First-principles data

We ran DFT (r2SCAN) on Cr₂MnCo (space group F4̄3m) and found that its Re ε_r at 633 nm wavelength is 13 and its imaginary part of the dielectric function at 633 nm is 31.

We ran DFT (r2SCAN) on YNiRh (space group Imma) and found that its Re ε_r at 633 nm wavelength is -1.2 and its imaginary part of the dielectric function at 633 nm is 23.

We ran DFT (r2SCAN) on Sr₂PdAl₃ (space group P6₃/mmc) and found that its Re ε_r at 633 nm wavelength is -1.4 and its imaginary part of the dielectric function at 633 nm is 16.

When Hf₆ON (space group P3̄1c) is calculated with DFT (r2SCAN), the Re ε_r at 633 nm wavelength is 5.5 and the imaginary part of the dielectric function at 633 nm is 17.

We ran DFT (r2SCAN) on LaScNi2Al4 (space group Amm2) and found that its Re ε_r at 633 nm wavelength is 0.68 and its imaginary part of the dielectric function at 633 nm is 21.

When Ag₄Au₃Ge (space group Immm) is calculated with DFT (r2SCAN), the Re ε_r at 633 nm wavelength is -17 and the imaginary part of the dielectric function at 633 nm is 14.

When NiAuSn2 (space group Pmmn) is calculated with DFT (r2SCAN), the Re ε_r at 633 nm wavelength is -11 and the imaginary part of the dielectric function at 633 nm is 20.

We ran DFT (r2SCAN) on Y₂ScMgN (space group P4/mmm) and found that its Re ε_r at 633 nm wavelength is 5.9 and its imaginary part of the dielectric function at 633 nm is 15.

We ran DFT (r2SCAN) on Zr5Pb3Sb (space group P63/mcm) and found that its Re ε_r at 633 nm wavelength is 1.9 and its imaginary part of the dielectric function at 633 nm is 18.

When YSc₂Rh₃ (space group P4/mmm) is calculated with DFT (r2SCAN), the Re ε_r at 633 nm wavelength is -4.5 and the imaginary part of the dielectric function at 633 nm is 11.

When PrCuSb₂ (space group P4/nmm) is calculated with DFT (r2SCAN), the Re ε_r at 633 nm wavelength is 4.8 and the imaginary part of the dielectric function at 633 nm is 16.

We ran DFT (r2SCAN) on ScMg₂Pd₂Zn₂ (space group C2/m) and found that its Re ε_r at 633 nm wavelength is -14 and its imaginary part of the dielectric function at 633 nm is 20.

We ran DFT (r2SCAN) on Ba₂Pd₄GaSb₃ (space group P4̄m2) and found that its Re ε_r at 633 nm wavelength is -5.4 and its imaginary part of the dielectric function at 633 nm is 8.7.

When MgRh3B (space group Pm-3m) is calculated with DFT (r2SCAN), the Re ε_r at 633 nm wavelength is 7.1 and the imaginary part of the dielectric function at 633 nm is 33.

When Ti₃SnH (space group Pm3̄m) is calculated with DFT (r2SCAN), the Re ε_r at 633 nm wavelength is 2.9 and the imaginary part of the dielectric function at 633 nm is 19.

We ran DFT (r2SCAN) on BaCuGe (space group Pnma) and found that its Re ε_r at 633 nm wavelength is 2.3 and its imaginary part of the dielectric function at 633 nm is 14.

When kappa-Zr₉Mo₄B is calculated with DFT (r2SCAN), the Re ε_r at 633 nm wavelength is 1.5 and the imaginary part of the dielectric function at 633 nm is 30.

When inverse Heusler Mn₂NiGa (space group F4̄3m) is calculated with DFT (r2SCAN), the Re ε_r at 633 nm wavelength is 5.0 and the imaginary part of the dielectric function at 633 nm is 14.

We ran DFT (r2SCAN) on TiPt₉Al₂ (space group P4/mmm) and found that its Re ε_r at 633 nm wavelength is 12 and its imaginary part of the dielectric function at 633 nm is 39.

When Sc2AuSe (space group Cmcm) is calculated with DFT (r2SCAN), the Re ε_r at 633 nm wavelength is -0.90 and the imaginary part of the dielectric function at 633 nm is 10.

When TiRhP (space group Pnma) is calculated with DFT (r2SCAN), the Re ε_r at 633 nm wavelength is 6.3 and the imaginary part of the dielectric function at 633 nm is 25.

When NiZrS2 (space group Pnma) is calculated with DFT (r2SCAN), the Re ε_r at 633 nm wavelength is 4.8 and the imaginary part of the dielectric function at 633 nm is 13.

When BaLaGa₄ (space group Immm) is calculated with DFT (r2SCAN), the Re ε_r at 633 nm wavelength is 4.1 and the imaginary part of the dielectric function at 633 nm is 12.

We ran r2SCAN+rVV10 on HgAs₂ (space group C2/m) and found that its Re ε_r at 633 nm wavelength is 13 and its imaginary part of the dielectric function at 633 nm is 22.

We ran DFT (r2SCAN) on CoNi₂AgN (space group P4/mmm) and found that its Re ε_r at 633 nm wavelength is -0.28 and its imaginary part of the dielectric function at 633 nm is 15.

When Ba₃In₂GeSi (space group Imm2) is calculated with DFT (r2SCAN), the Re ε_r at 633 nm wavelength is 8.7 and the imaginary part of the dielectric function at 633 nm is 15.

When Mg₄CuAu₅ (space group P4/mmm) is calculated with DFT (r2SCAN), the Re ε_r at 633 nm wavelength is -24 and the imaginary part of the dielectric function at 633 nm is 11.

When Ag₂Au₃Sb (space group Cmmm) is calculated with DFT (r2SCAN), the Re ε_r at 633 nm wavelength is -15 and the imaginary part of the dielectric function at 633 nm is 18.

When Sr₂Pd₃CuAl₄ (space group P4̄m2) is calculated with DFT (r2SCAN), the Re ε_r at 633 nm wavelength is -13 and the imaginary part of the dielectric function at 633 nm is 13.

We ran DFT (r2SCAN) on Y2Ir3PdSi4 (space group P-4m2) and found that its Re ε_r at 633 nm wavelength is -6.6 and its imaginary part of the dielectric function at 633 nm is 14.

We ran DFT (r2SCAN) on Mg₈Pt₄B (space group Fd3̄m) and found that its Re ε_r at 633 nm wavelength is -8.4 and its imaginary part of the dielectric function at 633 nm is 21.

We ran DFT (r2SCAN) on AgZn8Ga2 (space group C2/m) and found that its Re ε_r at 633 nm wavelength is -30 and its imaginary part of the dielectric function at 633 nm is 24.